[r²SCAN+rVV10] (0001) face of 4H-SiC with each surface silicon capped by a single OH group, band of the O-H stretch of hydrogen-bonded OH bonded to Si (9 modes per cell) at the reacting site before the step O-H* + MoO2Cl2 → O-MoO2Cl* + HCl, cell area 1.0 nm² (remark: an idealized termination): average length of the stretching bonds = 0.971 Å, Cartesian IFC between the bonded atoms in the bond direction = 45.4 eV/Å², HB length (H...O) = 2.14 Å
[r²SCAN+rVV10] SiO2(101) (α-cristobalite, 4.9 single silanols/nm²), reaction O-BCl2* + H2O2 → O-BCl(OOH)* + HCl (co-reactant's ligand exchange; following O-H* + BCl3 → O-BCl2* + HCl; the grafted B is bonded to one O of the surface), 1.63 nm² supercell: E_HOMO (slab, vs. vacuum, after reaction, any gas product removed) = -7.32 eV, vacuum-referenced LUMO level of the slab after the step and desorption of any gaseous product = -1.81 eV, Δμ_⊥ per cell after the step vs. the surface before it (positive outward, any gas product removed) = -0.07 e Å
[r²SCAN molecular dynamics] HfO2, recoiling Hf atom, monoclinic baddeleyite structure, axes a < b < c, β = 99°, bonded to 7 O, 192-atom cell at 0 K, kicked about 3° off the line of one of its bonds, towards that neighbour, 3° from pointing at a bonded neighbour, 112° from the c axis, on a line that passes 0.2 Å from the O atom 2.0 Å ahead, one trajectory after a recoil of 51.4 eV: E_pot(t = 8.86 fs) − E_pot(perfect crystal) = 6.92 eV, E_pot(t = 13.08 fs) − E_pot(perfect crystal) = 9.71 eV, E_pot(t = 18.78 fs) − E_pot(perfect crystal) = 17.39 eV, E_pot(t = 27.5 fs) − E_pot(perfect crystal) = 21.79 eV, E_pot(t = 41.27 fs) − E_pot(perfect crystal) = 22.28 eV, E_pot(t = 62.6 fs) − E_pot(perfect crystal) = 28.14 eV
[RPBE] a single Au adatom on Ru(0001) under 1.5% of biaxial compression (remark: not checked against measurements): minimum activation energy for surface diffusion by hopping = 0.084 eV
[PBEsol] pristine Mo(110) slab, band of the rock of CH3 bonded to Mo and Si (the 3rd highest in wavenumber of 3 such; one mode per cell) at the reacting site after the step SiHMe3 → SiMe3* + H*, cell area 1.1 nm² (remark: not checked against measurements; the product may have lower forms): infrared intensity per cell for polarization perpendicular to the surface = 0.0 km/mol
[HSE06 on r²SCAN geometries] AlN (space group P63mc), interstitial Na at the threading edge (a-type) dislocation, Burgers vector 1/3⟨11-20⟩, line along [0001], glide plane (1-100), core structure: 4 ring, one defect per 10.0 Å of line (remark: not checked against measurements): ground-state charge of the core-segregated defect with E_F at the middle of the band gap = 1 e, lowest-formation-energy charge state in the bulk crystal, E_F at midgap = 1 e, +1/-1 charge-state transition energy at the dislocation core, referenced to the bulk valence band edge = 2.87 eV, -1/-2 charge-state transition energy at the dislocation core, referenced to the bulk valence band edge = 3.54 eV, bulk defect level (+1/-1) above E_v = 5.30 eV
[PBEsol on HSE06 geometries] theta-Al2O3, Ga–Hf defect pair (Ga_Al–Hf_Al), charge 0, spin 1/2, on the Al site with 4 O at a mean 1.77 Å and the Al site with 6 O at a mean 1.93 Å, about C1 symmetry, nucleus: Hf with 6 O at 2.02 to 2.25 Å, part of the defect and with the most spin (remark: this charge is never the stable one): atomic spin population (Voronoi partitioning) = 0.280 electrons
[PBEsol on r²SCAN+rVV10 geometries] a free-standing (-201) film of 6 cation layers cut from β (C2/m) Ga2O3, indexed on a 12.2 × 3.0 × 5.8 Å cell, 2×1 cell, with 1 × (O replaced by 2 Cl) on each face per 45 Å² cell (remark: not checked against measurements): γ_surf (mean of both faces, relative to the crystal and free HCl and H2O at 0 K) = 0.35 J m-2, energy relative to the bulk β (C2/m) phase and free HCl and H2O at 0 K = 82.9 meV per cation, reaction energy relative to the bare film per O replaced by 2 Cl, consuming HCl and releasing H2O (negative if favorable) = -1.565 eV, absolute difference in E_vac between the top and bottom surfaces = 0.00 eV
[LC-ωPBE] dangling bond of N3≡Ga• type near the Si3N4 interface with both polar faces of GaN, 0.6 Å into the GaN from interface 1, the Ga face, (0001), of GaN against Si3N4, total charge 0, reaction: Ga• + HF → Ga-F + H (remark: one path at one site in one model; an end point may not be fully relaxed; not checked against measurements): energy of the separated products relative to the separated reactants = 0.06 eV
[rev-vdW-DF2//r²SCAN+rVV10] atomic N adsorbate on Ge(111) capped with one Cl per top Ge atom, adsorbate surface density 0.80 × 10¹⁸ m⁻² (remark: not checked against measurements; a bond of the surface opens): E_slab+ads − E_slab − E_ads,free = -3.25 eV, adsorption energy using one-half the total energy of free N2 as the zero = 1.91 eV
[RPBE] Al2Pt (space group Fm-3m, No. 225), CaF2-type lattice, uniaxial strain perpendicular to (100), no lateral (Poisson) relaxation (remark: past the first instability in r2SCAN): Cauchy stress at 27% tensile strain = 23.5 GPa, Cauchy stress at 30% tensile strain = 24.6 GPa, Cauchy stress at 33% tensile strain = 25.4 GPa, Cauchy stress at 36% tensile strain = 26.1 GPa, Cauchy stress at 39% tensile strain = 26.5 GPa, Cauchy stress at 42% tensile strain = 26.7 GPa
[LAK on r²SCAN geometries] a-In–Ga–Zn–O with cation ratio In:Ga:Zn = 1:2:1, O atom (bonded to 1 In, 2 Ga and 1 Zn at 1.85 to 2.33 Å), quenched structure 6, no defects (remark: such values missed their lab check; a learned potential made the glass): C_Q(¹⁷O) = 3.86 MHz
[r²SCAN+rVV10] P-doped amorphous SiO2 (PSG) with eight Si atoms for every P atom (simulation cell Si32P4O74), reaction P-O + H2S → P-SH + H-O of one molecule with one P-O bond, at one 1.59 Å bond picked for a low transition state and for a low product, with the attacked P bonded to 4 O, and the leaving O to 1 P and 1 Si at an angle of 136° to the bond, with the molecule beside it, before it reacts (remark: the glass is a bond-switching model): QTAIM charge of the attacked P center = 3.76 e, q_Bader(leaving O) = -1.60 e, Bader effective charge of the S atom originating from the molecule = 0.05 e, Bader charge q(H) of the transferred atom = 0.00 e
[r²SCAN+rVV10] (110)-oriented MgF2 surface, ligand transfer F* + Sn(acac)2 → acac* + SnF(acac), which hands acac to a top Mg atom (originally bonded to 5 F), 1.58 nm² surface cell: new oxygen–magnesium bond length in the product = 1.94 Å
[ωB97M-V//ωB97X-D3(BJ)] gas-phase ion-pair formation e⁻ + YCl2(OtBu) → YCl2⁻ + OtBu⁺ (rearranged) + e⁻ (remark: not checked against measurements): E_th (thermochemical, 0 K) = 9.43 eV
[HSE06] GaN, B–Fe defect pair (B_Ga–Fe_Ga), charge +1, spin 3, about C1 symmetry, nucleus: Ga with 4 N at 1.93 to 1.95 Å, 5.5 Å from the atom with the most spin (remark: a state with opposed spins is lower; not HSE06's ground state): ⁶⁹Ga quadrupole coupling constant = 12.9 MHz, EFG asymmetry (V_xx − V_yy)/V_zz = 0.05, atomic spin population (Voronoi partitioning) = -0.005 electrons, PAW-sphere s spin population of the atom = -0.006 electrons, atomic p spin population ρ_p (PAW sphere) = -0.011 electrons, integrated d spin density inside the atomic PAW sphere = 0.009 electrons